Bismuth on the lanthanum site ($\mathrm{Bi_{La}}$) in A-type La$_{2}$O$_{3}$ (charge +1, spin 1/2, about C3v symmetry, nucleus: La with 7 O at 2.35 to 2.74 Å, 3.58 Å from the atom with the most spin, mean of 3 alike) was studied in DD-PBE0 on HSE06 geometries (remark: this charge is never the stable one; the isotropic part lacks core polarization), where its isotropic ¹³⁹La hyperfine coupling a equals -4.09 MHz and its axial ¹³⁹La hyperfine coupling b (A∥ = a + 2b) equals 0.18 MHz.